Within DFT (r2SCAN), diffusion of Ge along the Σ9 (221)[11̄0] symmetric tilt grain boundary of fcc Au (remark: this method missed its lab check) is found to have a migration barrier of the Ge_Au–V_Au complex in the [11̄0] direction of 0.25 eV, a migration barrier of the Ge_Au–V_Au complex in the [114̄] direction of 0.40 eV and a Ge interstitial/interstitialcy migration energy, [11̄0] direction of 0.36 eV.